Computed values

Formula  Symmetry  Functional  Result
HgNiO2  R-3m, no. 166  r2SCAN+U  nearest neighbours (Hg–O) 1.99 Å; nearest neighbours (Ni–O) 2.08 Å
Ga5Pt2Sr5  C2/m, no. 12  r2SCAN  nearest neighbours (Pt–Ga) 2.51 Å; nearest neighbours (Ga–Ga) 2.95 Å; nearest neighbours (Sr–Pt) 3.15 Å; nearest neighbours (Sr–Ga) 3.25 Å
FeHf2Pt9  P4/mmm, no. 123  r2SCAN  nearest neighbours (Fe–Pt) 2.76 Å; nearest neighbours (Pt–Pt) 2.76 Å; nearest neighbours (Hf–Pt) 2.80 Å
tetragonal potassium trifluorochromate(II)  -  r2SCAN+U  nearest neighbours (Cr–F) 1.97 Å; nearest neighbours (K–F) 2.94 Å